Simulation summary

r2SCAN+rVV10 predicts that one zinc atom on free-standing monolayer 1H-WS$_{2}$ with a vacancy of one tungsten and all its six sulfur neighbours (where it lands) has a Bader charge of Zn of 0.05 e, a Hirshfeld spin moment of Zn of 0.03 Bohr magnetons, a net magnetic moment (spin) of 2 Bohr magnetons and a distance of closest approach between Zn and W atoms of 2.99 Å.
r²SCAN predicts that a Zn$_{Si}$ center in orthorhombic TiSi$_{2}$ (Fddd) has a Bader charge on Zn of -0.19 e, a Zn magnetic moment of 0.0 Bohr magnetons, a V$_{rel}$ of 3.9 Å3, a shortest zinc-silicon distance of 2.53 Å and a shortest zinc-titanium distance of 2.61 Å.
r²SCAN predicts that an extra Zn atom in amorphous TaN (relaxed from the largest voids, mean over sites) (remark: a learned potential made the glass) has a Zn Bader charge at the local minimum of 0.37 e, a Bader volume of Zn at rest of 12.7 Å3, a magnetic moment of Zn at rest of 0.0 Bohr magnetons and a d$_{NN}$ of Zn at its relaxed site of 2.05 Å.
r²SCAN gives zinc in place of an tantalum atom in amorphous Ta$_{50}$Si$_{20}$N$_{30}$ (mean over sites) (remark: a learned potential made the glass) a Bader charge of Zn of 0.37 e, a Bader atomic volume of Zn of 12.7 Å3, an atomic magnetic moment of Zn of 0.0 Bohr magnetons and a first-neighbour distance of the Zn atom of 2.11 Å.
r²SCAN predicts that a Cu$_{Zn}$-V$_{O}$ pair in ZnO (charge -1) has an average Bader charge of 3 Zn atoms 2.0 Å from the defect center of 0.95 e, an average Bader charge of 3 O atoms 2.6 Å from the defect center of -1.25 e, an atoms-in-molecules (AIM) charge of one zinc atom 3.1 Å from the defect's center of 1.26 e, an atoms-in-molecules (AIM) charge of one oxygen atom 3.1 Å from the defect's center of -1.27 e, an average Bader charge of 4 O atoms 3.3 Å from the defect center of -1.27 e and an atoms-in-molecules (AIM) charge of one zinc atom 3.4 Å from the defect's center of 1.26 e.
r2SCAN on r2SCAN+rVV10 geometries gives a surface Zn atom (bonded to 3 O, and to C of the adsorbate; 0.9 Å below the adsorbate-free surface's top heavy atom) beside intact adsorbed GaEt3 on clean amorphous InGaZnO$_{4}$ surface (coverage 0.86 per nm²) (remark: one small patch, and a learned potential made the glass; partly dissociated, with a bond stretched by over 18%; at best metastable, as a reacted form is lower) a net Bader charge of the zinc atom in the ground state of 1.16 e and a Bader charge of Zn with the core hole (hole charge included) of 1.72 e.
r2SCAN on r2SCAN+rVV10 geometries predicts that a Zn atom (bonded to 2 Cl) of gaseous zinc dichloride (ZnCl2) (isolated molecule) has a net Bader charge of the zinc atom in the ground state of 1.06 e and a Bader charge of Zn with the core hole (hole charge included) of 1.63 e.
r²SCAN gives an additional Zn atom in carbon-doped oxide (SiCOH) with one methyl per Si atom (charge 0, mean over cells' lowest sites) (remark: the glass is a bond-switching model) a Bader charge of Zn of 0.33 e and a net magnetic moment (spin) of 0 Bohr magnetons.